First-principles data

- Sr2Mg2Ag2Si3Ge in C2: r²SCAN mean distance from the Ag site to its 8 nearest neighbours 2.901 Å